DFT results

MoSSe (space group Cm), +2.25% biaxial strain in the (100) plane, other dimensions held | r2SCAN+D3(BJ) | energy relative to the unstrained cell 15.19 meV/atom | mean in-plane stress, positive in tension 5.396 GPa
Al2Ag2La (space group I4/mmm, #139), +3% [110] uniaxial strain | MACE-MPA-0 (machine-learned potential) | volume 22.0 Å³/atom
GaInPt5 (space group P4/mmm, #123) | DFT (r2SCAN) (remark: doubtful) | resistivity from phonons at 300 K (in the basal plane) 17.16 μΩ cm
Ca2Zn2GeSn (space group P-6m2, #187) | DFT-PBEsol | lowest optical phonon at the zone centre (negative if imaginary) -66.13 cm⁻¹
Hg2Cd4S3TeSe2 (space group Cm, #8), -3.6% isotropic strain within the (001) plane | SG4 (remark: without LO-TO splitting) | highest zone-center phonon 301 cm-1
1T-SiTe2 | M06-SX (remark: doubtful) | density of states within about 0.2 eV of the Fermi level 0.263 states/eV per atom
InAl5Sb6 (space group P3m1) | TPSSh | theoretical band gap 1.24 eV
VLiTe2 (space group P6_3/mmc, #194), +2% isotropic strain within the (0001) plane | BEEF-vdW (remark: doubtful: the result may have an error that comes from the set-up or the analysis) | lowest optical phonon at the zone centre (negative if imaginary) -75.43 cm⁻¹
CdAs2 (space group I4_122, #98), (110)-plane biaxial strain: -4.5%, cell clamped out of plane | optPBE-vdW (remark: without LO-TO splitting) | highest zone-center phonon 252 cm-1
ZnRbAs (space group P-6m2, #187) | PET-OMat-S (machine-learned potential) | elastic constant C44 9.91 GPa | Poisson's ratio (Hill average) 0.230 | longitudinal speed of sound in a polycrystal 3.542 km/s | transverse speed of sound in a polycrystal 2.098 km/s | elastic Debye temperature 223.7 K
Sn3STe2 (space group Cm, #8) | DFT (r2SCAN) | formation energy -0.30 eV/atom
CaSrAsBr (space group R3m, #160) | mBEEF | theoretical smallest direct gap 2.350 eV
Rh9WCr2 (space group P-3m1, #164) | hybrid DFT (HSE06) | magnetic moment 0.39 μB/atom
Ba3NiO4 (space group R-3c) | DFT (r2SCAN) | volume 18.4 Å³/atom
Rb2CsSbF6 (space group R3, #146) | hybrid DFT (HSE06) | theoretical smallest direct gap 5.664 eV
InZnScLu (space group I4/mmm, #139) | DFT-PBEsol | volume 20.9 Å³/atom
Zn7S2Se3Te2 (space group R3m, #160) | PET-MAD-S 1.6+D3(BJ) (machine-learned potential) | bulk modulus 62 GPa
PdPtMgSi (space group F-43m, #216) | SCAN+rVV10 | volume 14.0 Å³/atom
ZnHgCd2Se4 (space group Cm, #8), +1.6% isotropic strain within the (001) plane | hybrid DFT (HSE06) | lattice constant a 14.40 Å | lattice constant b 4.332 Å | lattice constant c 7.296 Å | density 6.000 g/cm³ | mean distance to the nearest neighbour 2.580 Å | shortest distance from Hg to its first shell of neighbours 2.659 Å
CuCd4 (space group I4/mmm, #139), same cell size and shape as Au4Cu | hybrid DFT (HSE06) | density of states within about 0.2 eV of the Fermi level 0.236 states/eV per atom
PbInFe2 (space group Imm2, #44) | hybrid DFT (HSE06) | formation energy 0.11 eV/atom
MgSe2 (space group I4/mcm, #140) | WC | density of states within about 0.2 eV of the Fermi level 0.112 states/eV per atom
GaInLi2O4 (space group I-4, #82), under 6 GPa | rMGGAC (remark: doubtful: the run may have ended in a false, metastable or unconverged electronic or spin state) | theoretical band gap 3.35 eV
ZnCu2Cl4 (space group P-42m, #111) | PET-OMat-S+D3(BJ) (machine-learned potential) | bulk modulus 32 GPa